DFT results

gas-phase reaction Mn(EtCp)2 → Mn(EtCp) + EtCp by PBE0-D3(BJ) (remark: a ground state's spin is unsure) => minimum Mn-C distance to the leaving ligand in the reactant 2.065 Å, longest Mn-C bond length to the leaving ligand in the reactant 2.164 Å, total Mayer-Wiberg bond order to the leaving ligand 1.44, Q_Bader(L), L = leaving ligand, reactant geometry -0.46 e, D_e to unrelaxed fragments 360 kJ/mol